| crystal | space group | case | functional | remark | result |
|---|---|---|---|---|---|
| triclinic SrCr2(P2O7)2 | P-1 | - | r2SCAN+U and HSE06 | - | position of the strongest infrared absorption band 988 cm-1; integrated IR intensity (strongest peak) 3503 km/mol; total infrared absorption intensity 18355 km/mol; ωLO,max 1282 cm-1 |
| Mg4Sb2O9 | P-3c1 | - | r2SCAN | - | electron–LO-phonon coupling constant αe 1.52; conduction-band polaron binding energy 124 meV; polaron mass for electrons 0.51 mₑ; hole Fröhlich parameter αh 4.88; Eb (hole polaron) 423 meV; average energy of the polar longitudinal-optic modes 80 meV |
| monoclinic VO2 | C2/m | at T = 600 K | r2SCAN+U | - | cubic force at classical thermal amplitudes (% of harmonic) 21; four-phonon share of heat-carrying phonon scattering in per cent 8; coherences' conductivity κC as a percentage of total lattice thermal conductivity 6 |
| cubic ZnBe3Te4 | P-43m | electrons | r2SCAN with spin–orbit coupling | - | Seebeck coefficient S at T = 900 K and doping concentration 1e+18 cm⁻³ -643 μV K⁻¹; Seebeck coefficient S at T = 900 K and doping concentration 1e+19 cm⁻³ -448 μV K⁻¹; Seebeck coefficient S at T = 900 K and doping concentration 1e+20 cm⁻³ -273 μV K⁻¹; Seebeck coefficient S at T = 900 K and doping concentration 1e+21 cm⁻³ -125 μV K⁻¹ |
| monoclinic Ca2CrSbO6 | P2_1/m | at T = 300 K | r2SCAN+U | - | frequency at 50% cumulative lattice thermal conductivity for 100 nm grains 98 cm-1; frequency at 90% cumulative lattice thermal conductivity for 100 nm grains 292 cm-1 |
| monoclinic IrBr3 | C2/m | at T = 600 K | r2SCAN+rVV10 | - | frequency at 50% cumulative lattice thermal conductivity for 100 nm grains 44 cm-1; frequency at 90% cumulative lattice thermal conductivity for 100 nm grains 97 cm-1 |
| rhombohedral BaMn(SeO4)2 | R-3 | at T = 300 K | r2SCAN+U | - | a-axis κph within one 100 nm crystallite 1.8 W m-1 K-1; lattice thermal conductivity κL of an individual 100 nm crystallite along the b axis 1.8 W m-1 K-1; lattice thermal conductivity along the c axis within a single 100 nm grain 1.3 W m-1 K-1 |
| cubic ZrW2O8 | P2_13 | - | r2SCAN | - | rms atomic displacement of zirconium per Cartesian direction at 298 K 0.083 angstrom; rms atomic displacement of tungsten per Cartesian direction at 298 K 0.092 angstrom; rms atomic displacement of oxygen per Cartesian direction at 298 K 0.147 angstrom |
| rhombohedral Rb4CaBr6 | R-3c | electrons | HSE06 with spin–orbit coupling | - | (PF/τ)_max (300 K) 2.5 ×10¹⁰ W/(m K² s); (PF/τ)_max (600 K) 6.9 ×10¹⁰ W/(m K² s); (PF/τ)_max (900 K) 12 ×10¹⁰ W/(m K² s) |
| monoclinic SrFe2O4 | P2_1/m | - | r2SCAN+U | without LO-TO splitting | highest phonon wavenumber at q = 0 (without LO–TO splitting) 579 cm-1 |
| monoclinic DyTiO3Cl | C2/m | at T = 600 K | r2SCAN | - | median MFP of heat-carrying phonons 8.3 nm; median heat-carrier speed 2.6 km/s; median lifetime of heat-carrying phonons 3.2 ps |
| monoclinic NH4NaPO3F·H2O | Pc | electrons | HSE06 with spin–orbit coupling | - | Seebeck coefficient S at T = 600 K and doping concentration 1e+18 cm⁻³ -499 μV K⁻¹; Seebeck coefficient S at T = 600 K and doping concentration 1e+19 cm⁻³ -304 μV K⁻¹; Seebeck coefficient S at T = 600 K and doping concentration 1e+20 cm⁻³ -128 μV K⁻¹ |
| Sr2In2O5 | C2/m | - | HSE06 | - | high-frequency dielectric constant 3.79; index of refraction (n) 1.95; birefringence 0.030; sub-bandgap reflectance 0.103; electronic part of the polarisability (αel) 15.3 Å³ per formula unit |
| Ba2Pd(PO4)2 | C2/m | holes | r2SCAN with spin–orbit coupling | The holes are so heavy that they may hop rather than move in bands, which the calculation assumes | (PF/τ)_max (300 K) 13 ×10¹⁰ W/(m K² s); (PF/τ)_max (600 K) 16 ×10¹⁰ W/(m K² s); (PF/τ)_max (900 K) 16 ×10¹⁰ W/(m K² s) |
| tetragonal ordered Hf0.5Zr0.5O2 | I4_1/a | holes | HSE06 with spin–orbit coupling | - | Seebeck coefficient S at T = 600 K and doping concentration 1e+18 cm⁻³ 858 μV K⁻¹; Seebeck coefficient S at T = 600 K and doping concentration 1e+19 cm⁻³ 660 μV K⁻¹; Seebeck coefficient S at T = 600 K and doping concentration 1e+20 cm⁻³ 462 μV K⁻¹; Seebeck coefficient S at T = 600 K and doping concentration 1e+21 cm⁻³ 267 μV K⁻¹ |
| tetragonal Ca4AsNSe | I4mm | - | r2SCAN | - | mean force-constant self-term for Ca 92 N/m; mean force-constant self-term for As 76 N/m; mean force-constant self-term for N 154 N/m; mean force-constant self-term for Se 57 N/m |